First-principles data

When silicon(IV) sulfide (SiS₂) [Pna2₁] is calculated with HSE06+D3(BJ) (remark: doubtful: it includes the strain energy of another functional's geometry), the ΔE relative to I4̄2d is 25.14 meV atom⁻¹.
We ran LAK on silver selenogallate (AgGaSe₂) [Pmn2₁] (remark: doubtful: it includes the strain energy of another functional's geometry) and found that its ΔE relative to I4̄2d is 95.31 meV atom⁻¹.
We ran rSCAN on CuInS2 [R3m] (remark: doubtful: it includes the strain energy of another functional's geometry) and found that its ΔE relative to I4̄2d is 73.56 meV atom⁻¹.
We ran HSE06 hybrid DFT on AgInTe2 [R3m] (remark: doubtful: it includes the strain energy of another functional's geometry) and found that its ΔE relative to I4̄2d is 70.35 meV atom⁻¹.
We ran r2SCAN+D3(BJ) on copper indium ditelluride (CuInTe₂) [Pmn2₁] and found that its ΔE relative to I4̄2d is 51.08 meV atom⁻¹.